Computed values

Crystal  Space group  Case  Theory  Remark  Result
SnPbSeS  Pmm2, #25  -  r2SCAN+rVV10+SOC  -  calculated energy gap 0.00 eV
Ba9Te2Se  C2/m, #12  -  MACE-MPA-0 (machine-learned potential)  without LO-TO splitting  maximum zone-center phonon frequency (no LO-TO splitting) 110 cm-1
MgHgO2  R-3m  +1% uniaxial strain along [1-100]  DFT (PBEsol)  without LO-TO splitting  maximum zone-center phonon frequency (no LO-TO splitting) 664 cm-1
InAgSb  P4/nmm, #129  -  AM05  -  D(E) averaged from about 0.2 eV below to about 0.2 eV above EF 0.423 states/eV per atom
Li2YInSeS3  Pm  -  PET-OMat-S+D3(BJ) (machine-learned potential)  -  enthalpy of formation -1.45 eV per atom
NaTlO2  R3m  -  SOGGA  -  frequency of the lowest Γ-point optical mode (negative values denote imaginary frequencies) 101.3 cm-1
V2Nb  Fd-3m, #227  -  optB88-vdW  -  Poisson's ratio from the Hill-averaged bulk and shear moduli 0.435; longitudinal wave velocity of the polycrystalline aggregate 5.615 km s⁻¹; S-wave velocity of the polycrystalline material 1.901 km s⁻¹; θD from the mean sound velocity 259.6 K
Ag2ScInS4  I-4  -  PBEsol0+SOC  -  calculated energy gap 3.17 eV